[r²SCAN] 3C polytype of SiC (F-43m) with lead substituting for 6.25% of the silicon at a dopant density of 3.0×10²¹ cm⁻³, periodic dopants in the neutral charge state, lattice vectors of the r2SCAN-relaxed undoped host, spin-orbit effects omitted (remark: not checked against measurements): change in energy with doping of the lowest level arising from valence band edge splitting = -0.829 eV, VBM spectral weight (lowest split component) = 10 %, ΔE on doping of the 2nd-lowest split VBM level = 0.046 eV, spectral weight (SW) of the second lowest of the levels split from the top of the valence band = 81 %
[TASK on r2SCAN geometries] BAs:O (F-43m, N_O = 5.7×10²⁰ cm⁻³, 1.56% of As sites), ordered neutral dopants, lattice constants fixed at pristine r2SCAN values, dopant site symmetry mm2, SOC neglected (remark: not checked against measurements; another form is close in energy, and other methods may prefer it): dopant-induced shift ΔE of the lowest-lying sublevel of the majority-spin valence-band edge = -0.281 eV, spectral weight of the lowest level of the split valence band edge (majority spin) = 8 %, dopant-induced shift ΔE of the second-lowest sublevel of the majority-spin valence-band edge = -0.106 eV, spectral weight of the second-lowest-energy component of the split valence band maximum in the majority-spin channel = 56 %, doping shift of level 3 (counted upward in energy) of the split VBM, majority spin = 0.119 eV, majority-spin spectral weight of the third-lowest split valence-band-edge level = 23 %
[r²SCAN] heavily cadmium-doped InAlP2 (P-4m2) with 12.5% indium-site substitution (1.4×10²¹ cm⁻³), non-SOC calculation, ordered alloy host at its undoped r2SCAN lattice constants, periodic neutral impurity array (remark: not checked against measurements): change in energy with doping of the lowest level arising from valence band edge splitting = -0.476 eV, VBM spectral weight (lowest split component) = 7 %, ΔE on doping of the 2nd-lowest split VBM level = 0.152 eV, spectral weight (SW) of the second lowest of the levels split from the top of the valence band = 92 %
[r²SCAN] In2O3 (Ia-3) with Zr on 1.56% of the In sites (4.8×10²⁰ cm⁻³), periodic array of neutral dopants, site beside 6 O, at the undoped r2SCAN lattice, site symmetry 2, no spin-orbit coupling (remark: not checked against measurements; another form is close in energy, and other methods may prefer it): change in energy with doping of the lowest level arising from valence band edge splitting = -0.153 eV, VBM spectral weight (lowest split component) = 10 %, ΔE on doping of the 2nd-lowest split VBM level = -0.012 eV, spectral weight (SW) of the second lowest of the levels split from the top of the valence band = 87 %
[LAK on r2SCAN geometries] GaP:Si (F-43m, N_Si = 3.9×10²⁰ cm⁻³, 1.56% of P sites), periodic dopants in the neutral charge state, lattice vectors of the r2SCAN-relaxed undoped host, spin-orbit effects omitted (remark: not checked against measurements): change in energy with doping of the lowest level arising from valence band edge splitting = -0.322 eV, VBM spectral weight (lowest split component) = 17 %, ΔE on doping of the 2nd-lowest split VBM level = 0.127 eV, spectral weight (SW) of the second lowest of the levels split from the top of the valence band = 82 %
[TASK on r2SCAN geometries] ZnO (P63mc) with Hf on 6.25% of the Zn sites (2.6×10²¹ cm⁻³), periodic array of neutral dopants, at the undoped r2SCAN lattice, site symmetry 3m, no spin-orbit coupling (remark: not checked against measurements; another form is close in energy, and other methods may prefer it): change in energy with doping of the lowest level arising from valence band edge splitting = -0.592 eV, VBM spectral weight (lowest split component) = 9 %, ΔE on doping of the 2nd-lowest split VBM level = 0.043 eV, spectral weight (SW) of the second lowest of the levels split from the top of the valence band = 61 %
[r²SCAN] 4H-SiC (P63mc) doped with manganese to 3.0×10²¹ cm⁻³ (6.25% of the silicon sites), charge-neutral periodic doping, quasicubic site bonded to 4 carbon atoms, cell fixed to the undoped r2SCAN lattice, dopant site symmetry 3m, no spin-orbit interaction (remark: not checked against measurements; another form is close in energy, and other methods may prefer it): dopant-induced shift ΔE of the lowest-lying sublevel of the majority-spin valence-band edge = -0.180 eV, spectral weight of the lowest level of the split valence band edge (majority spin) = 74 %, dopant-induced shift ΔE of the second-lowest sublevel of the majority-spin valence-band edge = 1.914 eV, spectral weight of the second-lowest-energy component of the split valence band maximum in the majority-spin channel = 10 %
[r²SCAN] heavily cadmium-doped germanium (Fd-3m, 3.12% of sites substituted, 1.4×10²¹ cm⁻³), neutral dopants in a periodic supercell, undoped r2SCAN lattice parameters, without SOC, CBM taken at L (remark: not checked against measurements): change in energy with doping of the lowest level arising from valence band edge splitting = -0.839 eV, VBM spectral weight (lowest split component) = 18 %, ΔE on doping of the 2nd-lowest split VBM level = 0.424 eV, spectral weight (SW) of the second lowest of the levels split from the top of the valence band = 79 %